Q: What does r2SCAN+rVV10 give for silver niobium oxide (R3c, no. 161)?
A: The mean refractive index change per unit pressure is 9.74 10⁻³ per GPa, the max. stress optical coefficient (SOC) is 93.32 per TPa, the maximum M_2 (longitudinal acoustic mode) is 21.20 10⁻¹⁵ s³/kg and the maximum Brillouin figure of merit n⁷p²/(ρv) is 1598 10⁻⁹ m² s/kg.